DFT results

We ran r2SCAN on P diffusion along the Σ5 (310)[001] symmetric tilt grain boundary in fcc Ir (remark: this method missed its lab check) and found that its segregation energy from the energetically most favorable site in bulk iridium (negative if exothermic) is -2.36 eV.